Simulation summary

[PBE+U] Sr2HfTiO6 (I4/m), N substituting for O (6-fold site), 8.33% N: total spin magnetic moment of the cell = 1 Bohr magnetons, largest on-site spin moment = 0.712 Bohr magnetons
[DFT-PBEsol] rhombohedral scandium bismuth iron oxide ScBi2FeO6 (R3), neutral Fe antisite on the Bi site (site 2 of 2), 30-atom cell (remark: not the ground state): total spin magnetic moment of the cell = 20 Bohr magnetons, largest on-site spin moment = 3.731 Bohr magnetons